Simulation summary

crystal, symmetry, system, functional, remark, electron affinity (EA) [eV]
MoSSe3W, P2_1/m, "2D sheet, 1 ML", HSE06+D3, doubtful, 3.73
Mo4S8Se2Ti, Cm, "2D sheet, 1 ML", r2SCAN+D3(BJ), doubtful, 5.78
ordered Ba0.5Sr0.5O, P-6m2, "(11-20) face, film thickness 9.1 Å", LDA, -, 1.44
ruthenium triiodide, P-31m, "2D sheet, 1 ML", rVV10, -, 5.29
InNOZn, Pmc2_1, "(010) face, film thickness 5.8 Å", optB88-vdW, "doubtful: the cells may differ in a second way, such as a distortion that only some of them made, so their differences needn't come from the stated change", 4.84
Al2In3P3Sb2, Cm, "(010) face, film thickness 8.4 Å", r2SCAN, -, 3.92
Br5SbSr4, C2/m, "(010) face, film thickness 9.2 Å", PBEsol, -, 2.78
SrScCuTe3, P21/m, "(010) surface, 10.5 Å film", MS1, -, 3.79
Hg2S2Te3Zn3, Imm2, "(010) face, film thickness 8.5 Å", HSE06, -, 3.85
ClCuIn2Se3, Cm, "(010) face, film thickness 6.1 Å", LDA, -, 4.63
stannite Ag2CdGeSe4, -, "(100) face, film thickness 14.7 Å", HSE06, -, 5.13
Ba2N3Nb, C2/c, "(001) face, film thickness 13.1 Å", r2SCAN+D3(BJ), -, 1.47
Cd4HgO5, C2/m, "(100) surface, 14.4 Å film", r2SCAN, -, 4.71
BrCs2N3, P4/mbm, "(100) face, film thickness 12.5 Å", LAK, -, 0.89
AuGaTe3, P-1, "(010) face, film thickness 19.2 Å", BLYP, -, 4.22
Cd2SeTe2Zn, Cmc2_1, "(100) face, film thickness 19.8 Å", rMS-RPBEl, -, 3.87